Calculated properties

formula	symmetry	theory	net moment [μB/atom]
CeC3O6H3	R3m	HSE06	0.08